{"compound": "Mg3IrBi", "space_group": "Pmma", "method": "r²SCAN", "mean atomic volume [Å^3/atom]": 21.7}
{"compound": "zirconolite-2M (CaZrTi2O7)", "method": "r²SCAN", "mean atomic volume [Å^3/atom]": 11.6}